Q: What does RPBE//rev-vdW-DF2 give for the surface step Ru(acac)3* → Ru(acac)2* + acac* on a slab of Ru(10-15) carrying 5.9 preadsorbed CO per nm² (1.69 nm² cell, acac: acetylacetonate) (remark: any barrier to entering the layer is left out)?
A: The apparent activation energy relative to the gas-phase reactant is 2.60 eV.

Q: What does RPBE//rev-vdW-DF2 give for the CH3OH* → CH2OH* + H* step on the (211) facet of Ir precovered with 1.6 hfac per nm² (1.82 nm² cell, hfac: hexafluoroacetylacetonate) (remark: any barrier to entering the layer is left out)?
A: The apparent activation energy relative to the gas-phase reactant is -0.16 eV.

Q: What does r2SCAN+rVV10//rev-vdW-DF2 give for the reaction TaI5* → TaI4* + I* on Al-terminated Al3Ta(110) precovered with 3.6 CH3CH(CH2)CH3 per nm² (1.4 nm² cell) (remark: the same calculation in rev-vdW-DF2 missed its lab check on clean surfaces' barriers; the layer rearranges into a higher form than its reference, and a lower one may exist; any barrier to entering the layer is left out; the top lies below the separated reactants or products)?
A: The apparent activation energy relative to the gas-phase reactant is -0.67 eV.

Q: What does rev-vdW-DF2 give for NiCl2* → NiCl* + Cl* on Al/Ni-terminated NiAl(110) with 3.2 preadsorbed CH3CH(CH2)CH3 per nm² (0.94 nm² cell) (remark: this method missed its lab check on clean surfaces' barriers; any barrier to entering the layer is left out)?
A: The apparent activation energy relative to the gas-phase reactant is -2.71 eV.